Computed values

With DFT-r2SCAN, we obtain for RbLi2(BH4)3 (P6222, #180) a no of 1.551 and a refractive index for light polarized along the c axis of 1.548.

Calculations on conduction electrons in Ag2HgGeSe2S2 (Fmm2, #42) with r²SCAN+SOC (remark: The undoped crystal's own electrons and holes change the coefficient by 10 μV/K or more up to 10¹⁸ per cm³ at 600 K and up to 10¹⁹ at 900 K, and the second set's often at heavier doping and lower temperature too. Those values hang on the gap, and on giving electrons and holes the same relaxation time. r2SCAN usually makes a gap too narrow. HSE06 gives these bands a gap of 0.82 eV) yield a (S²σ/τ)_max at room temperature of 0.94 ×10¹⁰ W/(m K² s), a (S²σ/τ)_max at T = 600 K of 3.0 ×10¹⁰ W/(m K² s) and a (S²σ/τ)_max at T = 900 K of 7.9 ×10¹⁰ W/(m K² s).

With r²SCAN+rVV10, we obtain for WO(P2O7) (Pnma, #62) (remark: has imaginary modes) a wavenumber of the most imaginary phonon mode of -34 cm^-1, a phonon cutoff frequency of 1347 cm^-1 and a highest zone-center longitudinal optical phonon frequency of 1347 cm^-1.

With r²SCAN+rVV10, we obtain for AgBSe2 (C2/c, #15) a calculated direct band gap of 1.72 eV.

With r²SCAN+SOC, we obtain for electrons in MgTa2O6 (Pbcn) a Seebeck coefficient α for a doping density of 1e+18/cm³ at room temperature of -708 μV/K, a Seebeck coefficient α for a doping density of 1e+19/cm³ at room temperature of -510 μV/K, a Seebeck coefficient α for a doping density of 1e+20/cm³ at room temperature of -314 μV/K and a Seebeck coefficient α for a doping density of 1e+21/cm³ at room temperature of -135 μV/K.

Calculations on CaBe2As2 (P-3m1, #164) with DFT-r2SCAN yield a phonon cutoff frequency of 509 cm^-1, a highest zone-center longitudinal optical phonon frequency of 501 cm^-1, an average phonon wavenumber of 264 cm^-1, a ΘD from the first moment of the phonon DOS of 506 K, a largest gap in the vibrational density of states (VDOS) of 77 cm^-1 and a zero-point energy of 49.1 meV/atom.

Calculations on SrAl2Sb2O7 (R32, #155) (T/K = 300) with DFT-r2SCAN yield a lattice thermal conductivity along the a axis within a single 100 nm grain of 3.0 W m-1 K-1, a κL along b in a single 100 nm grain of 3.0 W m-1 K-1 and an intragranular κ_lat along the c axis (grain size 100 nm) of 2.2 W m-1 K-1.

With r²SCAN+rVV10, we obtain for Sn(SCN)F (Pnma, #62) an avg. on-site spring constant k of Sn of 115 N/m, an avg. on-site spring constant k of C of 754 N/m, an avg. on-site spring constant k of N of 605 N/m, an avg. on-site spring constant k of S of 224 N/m and an avg. on-site spring constant k of F of 71 N/m.